Calculated properties

Formula  Space group  System  Functional  Remark  Result
Li1 Lu1 Ni1 Pb1  F-43m  -  MS2  -  cell volume per atom 16.8 Å^3/atom
Ag1 Cu1 Ga1 In1 Se4  I-4  (100) plane strained biaxially by +1%  PET-OMat-S (machine-learned potential)  -  cell volume per atom 25.7 Å^3/atom
Mg4Hf4Cu3AgZn4  P-43m  -  WC+SOC  doubtful  DOS within ~0.4 eV of EF 0.382 states/eV per atom
Al4SiC4  P63mc  at 1.5 GPa  PBEsol+D3(BJ)  -  hole effective mass (harmonic mean over directions) 1.076 m_0
Fr1 K1 Na1 Sb1  P-3m1  -  HSE06  -  cell volume per atom 44.4 Å^3/atom
Co4 Nb8 Sb3 Sn1  Cm  (100) plane strained biaxially by -1.2%  r²SCAN+SOC  -  DOS within ~0.4 eV of EF 0.760 states/eV per atom
Be4 Se5 Te1 Zn2  P3m1  (0001) plane strained biaxially by +1%  r2SCAN  -  strain energy per atom 1.837 meV/atom; avg. in-plane stress (+ = tension) 1.523 GPa
Al5 Ti3 V4 Zr4  I4mm  -  PBEsol  -  DOS within ~0.4 eV of EF 1.060 states/eV per atom